Substitutional I on the Br site (site 2 of 2) in Ca$_4$PAsBr$_2$ (#10) (1 in 8) was studied in r²SCAN, where its unit-cell edge length a equals 7.422 angstrom, its unit-cell parameter b equals 4.283 angstrom, its c-axis length equals 7.516 angstrom, its mean dopant–neighbour distance over the 6 closest atoms equals 3.275 angstrom and its atomic volume change ΔΩ/Ω$_0$ equals 1.364 %.